[r²SCAN] interstitial oxygen in amorphous indium zinc oxide (In:Zn = 5:1), site-averaged (remark: a learned potential made the glass; not checked against measurements, and a related check on crystals missed; the RPA puts such levels lower in energy): E_CBM - E(0/2-) = 0.32 eV
[r²SCAN] N on O's site in amorphous In-Ga-Zn oxide (In:Ga:Zn = 10:1:1), at an O site originally bonded to Ga at 1.86 Å, In at 2.18 Å, In at 2.24 Å, In at 2.28 Å (remark: a learned potential made the glass; not checked against measurements, and a related check on crystals missed; the RPA puts such levels lower in energy; one site in one model): E_CBM - E(+/-) = 0.74 eV